DFT results

Q: What does r2SCAN+rVV10 give for Y2Ag2InSn in P3m1?
A: The volume is 23.6 A^3/atom.